Calculated properties

## WVS2Te2 (P3m1), Br substituting for Te (next to 3 W), 12.5% Br
DFT-LDA results
electronic density of states near the Fermi level (within about 0.4 eV): 0.510 states/eV per atom
spin polarization near EF: -7.46 %
total spin moment per cell: 1.56 Bohr magnetons
maximum local spin moment: 0.329 Bohr magnetons

## Cd2K2O3 (P21/c)
HSE results
calculated electronic band gap: 1.91 eV

## Ta4HfC5 (R-3m), neutral carbon vacancy (site 1 of 3), supercell size: 40 atoms, reference: pure elements
PET-MAD-S 1.6 (machine-learned potential) results
defect formation enthalpy ΔHf: 1.31 eV

## m-HfO2
DFT-LDA results
calculated electronic band gap: 3.88 eV
experiment: band gap = 5.8 eV (monoclinic)

## wurtzite CdS
GGA-PBE results
cell length a: 4.188 Å
cell length c: 6.818 Å
experiment: a = 4.16, c = 6.756 Å (wurtzite)

## In2SeS (R3m), sheet, 2 layers
PBE+D3(BJ) results
mean nearest-neighbour (NN) spacing: 2.593 Å
separation of the outermost nuclei along the surface normal: 13.48 Å
average interlayer distance d: 8.204 Å

## TiHf2N3 (Immm)
GGA-PBEsol results
cell length a: 3.127 Å
b-axis length: 4.411 Å
cell length c: 9.349 Å
ρ: 11.51 g/cm3
mean nearest-neighbour (NN) spacing: 2.193 Å
shortest interatomic distance: 2.193 Å

## TaSiC2 (R3m)
r²SCAN results
remark: doubtful: it includes the strain energy of another functional's geometry
formation energy: -0.02 eV/atom

## alpha-TiCl3 (R-3), two-dimensional (2D) nanosheet, N = 2 layers
DFT-LDA results
magnetization M: 0.25 Bohr magnetons per atom

## ZrSiC2 (P63mc), (10-10) surface, 14.2 Å film
PBE0@PBE results
calculated direct band gap: 1.366 eV

## Al2RhIr (P4/mmm)
r²SCAN results
formation energy: -1.12 eV/atom

## delta′-NbN(10-10) (P63/mmc), slab thickness = 7.7 Å
GGA-PBE results
mean nearest-neighbour (NN) spacing: 2.156 Å
separation of the film's two opposite outermost atomic planes: 6.450 Å
shortest interatomic distance: 2.127 Å

## MnP-type PdSi (Pnma)
MS2 results
remark: doubtful: it includes the strain energy of another functional's geometry
formation energy: -0.45 eV/atom
experiment: formation enthalpy = -57.8 kJ/mol

## MgCd3Zn4O8 (Cm), neutral Zn vacancy (site 1 of 3), 32-atom cell
r2SCAN+rVV10 results
total spin moment per cell: 1.927 Bohr magnetons
maximum local spin moment: 0.371 Bohr magnetons

## InNbO4 (P2/c), (001) surface, 7.7 Å film
r²SCAN results
ionization potential (IP): 6.86 eV

## TiHf2S6 (C2/m), two-dimensional (2D) nanosheet, N = 2 layers
r2SCAN+D3(BJ) results
mean nearest-neighbour (NN) spacing: 2.474 Å
separation of the outermost nuclei along the surface normal: 8.768 Å
average interlayer distance d: 5.840 Å